First-principles data

Within GGA-PBEsol, a neutral antimony-site vacancy (site 2 of 5) in monoclinic Ga6PSb5 [Pm] (24 atoms per supercell, pure elements as reference) is found to have a ΔEf of 2.38 eV. Within SevenNet-l3i5 (machine-learned potential), a neutral tellurium-site vacancy (site 2 of 4) in monoclinic Cd4ZnSTe4 [Cm] (30 atoms per supercell, pure elements as reference) is found to have a ΔEf of 2.21 eV. Within HSE06 hybrid DFT, neutral antisite aluminum on the indium sublattice in tetragonal Li2InAlSe4 [I-42m] (40 atoms per supercell, pure elements as reference) (remark: doubtful: it includes the strain energy of another functional's geometry) is found to have a ΔEf of -0.75 eV. Neutral antisite magnesium on the tin sublattice in tetragonal MgLaSn [P4/nmm] (24 atoms per supercell, pure elements as reference) was studied in mBEEF (remark: doubtful: it includes the strain energy of another functional's geometry), where its ΔEf equals 1.98 eV.